{"formula": "TiN(111) with a full O layer on the sites of the next N layer and one third of the O terminated by H, versus amorphous SiO₂ (4.1 OH/nm²)", "case": "initial uptake of HfCl4 after the inhibitor butylphosphonic acid (100 Pa; a layer with a one-molecule gap in each cell wherever it stays), precursor pressure of 10 Pa", "xc": "transition-state theory on rev-vdW-DF2//r2SCAN+rVV10 (no better than guessing on published processes)", "remark": "this method missed its lab check on sticking probabilities; first steps on ideal surfaces, not a film's selectivity; one patch of a glass that a learned potential made; the slab has a lower form; this approach missed its lab check on selectivity; uptake on SiO2 may be too high; uptake on oxidised TiN is rough", "orders of magnitude in uptake-rate ratio, oxidized TiN over SiO₂, at 150 °C": 0.0, "orders of magnitude in uptake-rate ratio, oxidized TiN over SiO₂, at 250 °C": 0.0, "orders of magnitude in uptake-rate ratio, oxidized TiN over SiO₂, at 350 °C": 0.0}